DFT results

At the HISS level, an O vacancy with 2 N in place of 2 O beside it near the interface of amorphous Al<sub>2</sub>O<sub>3</sub> on amorphous SiO<sub>2</sub> (a-Al<sub>2</sub>O<sub>3</sub> side of interface 1, d = 1.2 Å) (remark: one site in one model; a metastable level in HSE06; includes a wider rearrangement of the stack; an unsure charge correction; the same calculation in HSE06 missed its lab check) shows an ε(-3/-4) − E<sub>VBM</sub>, a-Al<sub>2</sub>O<sub>3</sub> of 3.20 eV.